Computed values

YTiNbIr2 (I-4m2)
functional: vdW-DF-cx
density of states within about 0.2 eV of the Fermi level: 0.682 states/eV per atom

CdHg2SSe2 (Imm2, no. 44)
functional: hybrid DFT (HSE06)
calculated smallest direct gap: 0.479 eV

S3Ti (P2_1/m, no. 11), +1.5% shear strain between [010] and [001]
functional: r²SCAN+D3(BJ)
mean electron mass: 0.86 electron masses

Nb2MoO8 (Cmm2), at 5 GPa
functional: DFT (r2SCAN)
volume: 14 Å³ per atom

SnHg3S4 (Amm2)
functional: SevenNet-0 (machine-learned potential)
energy of formation: -0.2 eV per atom

C2Cl16Si6 (P-1)
functional: HSE06+D3
volume: 26 Å³ per atom

Al5Co4Mo (P4/mmm, no. 123), -3% biaxial strain in the (100) plane, other dimensions held
functional: MS-PBEl
density of states within about 0.2 eV of the Fermi level: 0.520 states/eV per atom

CuF2LiPb2S2 (P-4m2, no. 115)
functional: hybrid DFT (HSE06)
calculated band gap: 2.0 eV

Ba2BrKO6 (R-3, no. 148)
functional: WC
volume: 15 Å³ per atom

C12F8N4S2 (C2/m, no. 12), at 1.5 GPa
functional: r²SCAN+D3(BJ)
volume: 12 Å³ per atom

Li2NaRh3S6 (R-3, no. 148)
functional: DFT (r2SCAN)
volume: 17 Å³ per atom

Ba2O6SnTi (Fm-3m, no. 225), -0.75% biaxial strain in the (001) plane
functional: AM05
energy relative to the unstrained cell: 1.564 meV/atom
mean in-plane stress, positive in tension: -2.538 GPa